a mean-field microkinetic model on r2SCAN+rVV10//rev-vdW-DF2 (worse than guessing on published processes) predicts that thermal atomic layer deposition of CoSi₂ from sequential pulses of Co(acac)3 and SiH₂Cl₂ on the Si-terminated CoSi₂(111) surface (doses: 10 Pa for 2 s then 100 Pa for 10 s, with 5 s purges, acac: acetylacetonate) (remark: this model missed its lab check; growth from the precursor alone may be false; the model has no sink for the precursor's carbon, so any that stays limits growth; saturation is unsure, as dense layers rebuild the surface; no growth of CoSi2, with solid C favoured; that may be false, as this functional puts deposition too far uphill; not yet steady) has a net Co gain per ALD cycle at a substrate temperature of 400 °C of 0.0084 atoms/nm² and a net Si gain per ALD cycle at a substrate temperature of 400 °C of 0.018 atoms/nm².

a mean-field microkinetic model on RPBE//rev-vdW-DF2 (worse than guessing on published processes) predicts that thermal atomic layer deposition of CoSi from Co(CH₂CHCH₂)(CO)₃ followed by SiH₃N(CH₃)₂ on the mixed Co/Si-terminated CoSi(100) surface (doses: 10 Pa for 2 s then 100 Pa for 10 s, with 5 s purges) (remark: this model missed its lab check; growth from the precursor alone may be false; the model has no sink for the precursor's carbon, so any that stays limits growth; no growth of CoSi, with solid C favoured; that may be false, as this functional puts deposition too far uphill) has a net Co gain per ALD cycle at a substrate temperature of 200 °C of 0.056 atoms/nm² and a net Si gain per ALD cycle at a substrate temperature of 200 °C of 0.11 atoms/nm².

a mean-field microkinetic model on optB88-vdW//rev-vdW-DF2 (worse than guessing on published processes) predicts that thermal atomic layer deposition of Co on Co(0001) from Co₂(CO)₈ and H₂, with Co₂(CO)₈ dosed first (doses: 10 Pa for 2 s then 100 Pa for 10 s, with 5 s purges) (remark: this model missed its lab check; the model has no sink for the precursor's carbon, so any that stays limits growth; unlimited, CVD-like growth from an endless supply of gas, with solid C favoured) has a net Co gain per ALD cycle at a substrate temperature of 100 °C of 90 atoms/nm² and a net Co gain per ALD cycle at a substrate temperature of 200 °C of 46000 atoms/nm².